ordered W₀.₅Mo₀.₅N (P3̄m1), sheared by +1.5% between the [11̄00] and [0001] axes | PBEsol | electronic DOS in a window of about ±0.2 eV centered on the Fermi energy: 0.431 states/eV per atom | average band velocity magnitude at EF: 7.452 10⁵ m/s | ΔE vs. the undeformed cell: 2.078 meV/atom | τ: 4.500 GPa
BeZnSeTe (P3m1), biaxial ε∥ = -3%, (0001) plane | PBEsol | a: 3.838 Å | lattice constant c: 6.677 Å | density ρ: 5.478 g cm⁻³ | average nearest-neighbor distance ⟨dNN⟩: 2.363 Å | minimum first-shell coordination distance d_min of Te: 2.425 Å | maximum distance from Te to its first-shell neighbors: 2.515 Å
In₃AsSb₂ (Imm2) | PBE (remark: without LO-TO splitting) | ω_max(Γ): 203 1/cm
Au₃CuIn₄ (P2/m) | LDA | electronic DOS in a window of about ±0.2 eV centered on the Fermi energy: 0.426 states/eV per atom